According to WC, Ag₂Ba [P6/mmm] has a formation energy of -0.25 eV per atom.

At the r2SCAN+D3(BJ)-ATM level, VWS3Se [P3m1] (at 6 GPa) shows a volume of 16.8 Å³ per atom.

At the vdW-DF3-opt2 level, BiCd₃Cl₃ [Pm] shows a formation energy of -0.70 eV per atom.

According to MS-B86bl, AlB5N4P2 [P-6m2] has a hole mass (harmonic mean over directions) of 0.332 m_e.